Formula	Case	Functional	Remark	E(0/-1) − E_V, with E_V of amorphous InGa3Zn2O8 [eV]
In on Hf's site near the interface of amorphous HfO2 on amorphous InGa3Zn2O8	1.4 Å into the amorphous HfO2 from interface 2, at a site bonded to 6 O	HISS	one site in one model; a metastable level in HSE06; the same calculation in HSE06 missed its lab check	1.38